Simulation summary

[r²SCAN] ordered GaTa0.5Nb0.5O4 in Cm: mean distance from Nb to its 6 nearest neighbours = 2.018 Å, mean distance from Ta to its 6 nearest neighbours = 2.010 Å
[r²SCAN] BaGaNbO5 in C2/c: mean distance from Nb to its 6 nearest neighbours = 1.992 Å
[r²SCAN] Ta5NbN10 in Amm2: mean distance from Nb to its 6 nearest neighbours = 2.086 Å
[r²SCAN] calcium metaniobate in C2/m: mean distance from Nb to its 6 nearest neighbours = 2.026 Å
[r²SCAN] ordered Ta0.5Nb0.5As0.25P0.75 in Cm: mean distance from Nb to its 6 nearest neighbours = 2.559 Å, mean distance from Ta to its 6 nearest neighbours = 2.559 Å
[r²SCAN+rVV10] Zr2HfNbSe8 in C2/m: mean distance from Nb to its 6 nearest neighbours = 2.623 Å, mean distance from Hf to its 6 nearest neighbours = 2.662 Å